{"formula": "KLuMnS3", "sg": "Cmcm", "xc": "r2SCAN", "formation energy [eV per atom]": -1.77}
{"formula": "ZrCu2Al2", "sg": "P4/nmm", "xc": "r2SCAN", "formation energy [eV per atom]": -0.37}
{"formula": "CaFeRh", "sg": "Imma", "xc": "r2SCAN", "formation energy [eV per atom]": -0.19}
{"formula": "K3Mg2USe6", "sg": "C2/m", "xc": "r²SCAN+rVV10", "formation energy [eV per atom]": -1.50}
{"formula": "C24H16Mo3N4O9", "sg": "C2", "xc": "r²SCAN+rVV10", "formation energy [eV per atom]": -0.43}
{"formula": "ZrTi4Co", "sg": "C2/m", "xc": "r2SCAN", "formation energy [eV per atom]": -0.06}
{"formula": "Ba2Au3Ga", "sg": "Fmmm", "xc": "r2SCAN", "formation energy [eV per atom]": -0.73}
{"formula": "NaCaNbO4", "sg": "Cmcm", "xc": "r2SCAN", "formation energy [eV per atom]": -2.88}
{"formula": "Pt3Cu2Au", "sg": "P-3m1", "xc": "r2SCAN", "formation energy [eV per atom]": -0.12}
{"formula": "Pd3Cu2Au3", "sg": "Pmmm", "xc": "r2SCAN", "formation energy [eV per atom]": -0.10}
{"formula": "Ti2Ta4W3", "sg": "P-3m1", "xc": "r2SCAN", "formation energy [eV per atom]": -0.03}
{"formula": "Ta13Sn3", "sg": "Amm2", "xc": "r2SCAN", "formation energy [eV per atom]": 0.00}
{"formula": "face-centered cubic Y", "xc": "r2SCAN", "formation energy [eV per atom]": 0.09}
{"formula": "SrNi4Si4", "sg": "P42/nmc", "xc": "r2SCAN", "formation energy [eV per atom]": -0.48}
{"formula": "Ni5SnGe", "sg": "P4/mmm", "xc": "r2SCAN", "formation energy [eV per atom]": -0.16}
{"formula": "Ca3Ru2Ga9", "sg": "Immm", "xc": "r2SCAN", "formation energy [eV per atom]": -0.47}
{"formula": "Al2SnOBr6", "sg": "P21/c", "xc": "r²SCAN+rVV10", "formation energy [eV per atom]": -1.48}
{"formula": "KCu6P2", "sg": "P4/mmm", "xc": "r2SCAN", "formation energy [eV per atom]": -0.18}
{"formula": "La2OsAgC", "sg": "P4/mmm", "xc": "r2SCAN", "formation energy [eV per atom]": -0.31}
{"formula": "YBiPuO2", "sg": "I4mm", "xc": "r2SCAN", "formation energy [eV per atom]": -2.76}
{"formula": "KTlZnF4", "sg": "I4mm", "xc": "r2SCAN", "formation energy [eV per atom]": -2.54}
{"formula": "MgCoIn4", "sg": "Pmma", "xc": "r2SCAN", "formation energy [eV per atom]": -0.01}
{"formula": "Ba2AgInO4", "sg": "P4/mmm", "xc": "r2SCAN", "formation energy [eV per atom]": -2.06}
{"formula": "Nb12PdGa3", "sg": "Pmmm", "xc": "r2SCAN", "formation energy [eV per atom]": -0.23}